Calculated properties

r2SCAN with HSE06 band edges run on GdB2/c-BN (001) Schottky contact (remark: this method failed its lab check; 4f levels left out) finished: n-type Schottky barrier = 2.86 eV, p-type Schottky barrier = 2.92 eV
r2SCAN+rVV10 with HSE06 band edges run on Fm-3m Rh2P(100) on P21/c Ba2Bi2O5(100) (remark: this method failed a lab check: a barrier's change between two metals on one substrate) finished: n-type Schottky barrier = 0.76 eV, p-type Schottky barrier = 1.97 eV
r2SCAN+rVV10 with HSE06 band edges run on Ir(001) on V2O5(001) (shcherbinaite structure) finished: n-type Schottky barrier = 0.46 eV
r2SCAN+rVV10 with HSE06 band edges run on Pm-3m ScRh3(111) on P-3m1 HfS2(0001) (remark: this method failed a lab check: a barrier's change between two metals on one substrate) finished: n-type Schottky barrier = 0.26 eV, p-type Schottky barrier = 1.58 eV
r2SCAN+rVV10 with HSE06 band edges run on Nb3Pt (100) [Pm-3n] contact on Mg2NF (101) [I4_1/amd] (remark: this method failed a lab check: a barrier's change between two metals on one substrate) finished: n-type Schottky barrier = 1.18 eV, p-type Schottky barrier = 2.49 eV
r2SCAN+rVV10 with HSE06 band edges run on Zr9S2 (110) [I4_1/amd] contact on KTaO3 (110) [Pm-3m] (remark: this method failed a lab check: a barrier's change between two metals on one substrate) finished: n-type Schottky barrier = -0.24 eV, p-type Schottky barrier = 3.67 eV
r2SCAN with HSE06 band edges run on Tb on GaN(000-1) (remark: this method failed its lab check; 4f levels left out) finished: n-type Schottky barrier = 0.03 eV, p-type Schottky barrier = 3.13 eV
r2SCAN+rVV10 with HSE06 band edges run on Pm-3m TiTc(100) on I-4 ZnAl2Te4(100) (remark: this method failed a lab check: a barrier's change between two metals on one substrate) finished: n-type Schottky barrier = 1.06 eV, p-type Schottky barrier = 1.14 eV
r2SCAN+rVV10 with HSE06 band edges run on Pm-3m MgAu(110) on R-3m B(10-11) (remark: this method failed a lab check: a barrier's change between two metals on one substrate) finished: n-type Schottky barrier = 1.68 eV, p-type Schottky barrier = 0.38 eV
r2SCAN with hybrid band edges run on a-Sr0.9Al0.1O1.05–GaN interface (remark: a learned potential made the glass; this method failed a lab check: barrier for electrons) finished: conduction-edge offset (barrier for electrons) = 1.316 eV
r2SCAN+rVV10 with HSE06 band edges run on single-layer SnS/Cd (0001) (remark: this method failed a lab check: a barrier's change between two contacts, against spectra) finished: n-type Schottky barrier = 0.753 eV, p-type Schottky barrier = 1.385 eV
r2SCAN+rVV10 with HSE06 band edges run on AuSn (10-10) [P6_3/mmc] contact on LaP (100) [Fm-3m] (remark: this method failed a lab check: a barrier's change between two metals on one substrate) finished: n-type Schottky barrier = -0.38 eV, p-type Schottky barrier = 0.45 eV
r2SCAN with HSE06 band edges run on Ni3Ge/β-Ga2O3 (001) Schottky contact (remark: this method failed its lab check) finished: n-type Schottky barrier = 0.98 eV, p-type Schottky barrier = 3.21 eV
r2SCAN with HSE06 band edges run on NiSb on Si(001) (remark: this method failed its lab check) finished: n-type Schottky barrier = 0.52 eV, p-type Schottky barrier = 0.60 eV
r2SCAN+rVV10 with HSE06 band edges run on Ir(111) on Ta2O5(100) (B-type pentoxide structure) finished: n-type Schottky barrier = 1.34 eV
r2SCAN with HSE06 band edges run on Sc3Si5/Ge (111) Schottky contact finished: n-type Schottky barrier = 0.25 eV, p-type Schottky barrier = 0.40 eV
r2SCAN with HSE06 band edges run on Ti on In2AsP(001) (remark: this method failed a lab check: a barrier's change between two contacts on one III–V crystal; this method failed a lab check: a barrier's change between two nitrides or other such compounds on Si or Ge) finished: n-type Schottky barrier = -0.06 eV, p-type Schottky barrier = 0.81 eV
r2SCAN+rVV10 with HSE06 band edges run on ZrSiS (001) [P4/nmm] contact on GeSe (001) [Pnma] (remark: this method failed a lab check: a barrier's change between two metals on one substrate) finished: n-type Schottky barrier = 0.76 eV, p-type Schottky barrier = 0.57 eV
r2SCAN with HSE06 band edges run on IrO2/3C-SiC (001) Schottky contact (remark: this method failed its lab check) finished: n-type Schottky barrier = 0.64 eV, p-type Schottky barrier = 1.58 eV [observed: IrO2 on SiC (4H): Schottky barrier for electrons = 1.64 eV (298 K, as-deposited contact, zero-bias apparent barrier, I-V)]
r2SCAN+rVV10 with HSE06 band edges run on Ni(111) on Li3PO4(010) (lithiophosphate structure) finished: n-type Schottky barrier = 4.48 eV
r2SCAN with HSE06 band edges run on Pt2Sn3 on AlP(001) (remark: this method failed its lab check) finished: n-type Schottky barrier = 0.87 eV, p-type Schottky barrier = 1.39 eV
r2SCAN with HSE06 band edges run on Be on BAs(001) (remark: this method failed a lab check: a barrier's change between two contacts on one III–V crystal; this method failed a lab check: a barrier's change between two nitrides or other such compounds on Si or Ge) finished: n-type Schottky barrier = 1.09 eV, p-type Schottky barrier = 0.67 eV
r2SCAN with HSE06 band edges run on Pd2As on InAs(001) (remark: this method failed its lab check) finished: n-type Schottky barrier = -0.37 eV, p-type Schottky barrier = 0.62 eV
r2SCAN+rVV10 with HSE06 band edges run on MoN (11-20) [P6_3mc] contact on Nb2O5 (100) [C2/c] (remark: this method failed a lab check: a barrier's change between two metals on one substrate) finished: n-type Schottky barrier = 0.56 eV, p-type Schottky barrier = 3.55 eV
r2SCAN+rVV10 with HSE06 band edges run on WN (10-10) [P-6m2] contact on GaN (100) [F-43m] (remark: this method failed a lab check: a barrier's change between two metals on one substrate) finished: n-type Schottky barrier = 1.28 eV, p-type Schottky barrier = 1.73 eV
r2SCAN+rVV10 with HSE06 band edges run on P63/mmc AuSn(10-10) on P63/mmc InGaO3(0001) (remark: this method failed a lab check: a barrier's change between two metals on one substrate) finished: n-type Schottky barrier = -0.18 eV, p-type Schottky barrier = 3.48 eV
r2SCAN with HSE06 band edges run on Ni2Ge on ZnS(110) (remark: this method failed a lab check: a barrier's change between two contacts on one III–V crystal; this method failed a lab check: a barrier's change between two nitrides or other such compounds on Si or Ge) finished: n-type Schottky barrier = 1.45 eV, p-type Schottky barrier = 1.91 eV
r2SCAN+rVV10 with HSE06 band edges run on CuS2 (100) [Pa-3] contact on SrBi2Ta2O9 (100) [Cmc2_1] (remark: this method failed a lab check: a barrier's change between two metals on one substrate) finished: n-type Schottky barrier = 1.00 eV, p-type Schottky barrier = 2.73 eV
r2SCAN with HSE06 band edges run on IrSi/Si (001) Schottky contact, with segregated Cl (remark: this method failed its lab check) finished: n-type Schottky barrier = 0.40 eV, p-type Schottky barrier = 0.72 eV
r2SCAN with HSE06 band edges run on Y5Ge3/AlAs (001) Schottky contact (remark: this method failed its lab check) finished: n-type Schottky barrier = 0.41 eV, p-type Schottky barrier = 1.58 eV
r2SCAN+rVV10 with HSE06 band edges run on Ba (110) on a BaF2 (111) substrate finished: n-type Schottky barrier = 1.10 eV
r2SCAN+rVV10 with HSE06 band edges run on Mo (110) on an α-silicon nitride-structured Si3N4 (10−10) substrate finished: n-type Schottky barrier = 3.56 eV